O-deficient site (V_O) with added N close to the a-SiO2/a-InGaZnO4 interface, depth in a-SiO2 = 0.3 Å, relative to interface 1 by TASK (remark: one site in one model; a metastable level in HSE06; the passivant doesn't stay bonded at the defect; the defect moves or rebonds away from this site; a nearby site is lower; a lower state of another sort isn't counted; includes a wider rearrangement of the stack; an unsure charge correction; its depth differs with its charge; the same calculation in HSE06 missed its lab check) => defect level (+5/+4) above EV of a-InGaZnO4 1.46 eV
O-deficient site (V_O) with added N close to the a-Al2O3/a-InGaZnO4 interface, depth in a-InGaZnO4 = 6.6 Å, relative to interface 2 by HISS (remark: one site in one model; a metastable level in HSE06; the glass itself may hold the carrier; the defect moves or rebonds away from this site; includes a wider rearrangement of the stack; an unsure charge correction; its depth differs with its charge; the same calculation in HSE06 missed its lab check) => defect level (+3/+2) above EV of a-InGaZnO4 2.94 eV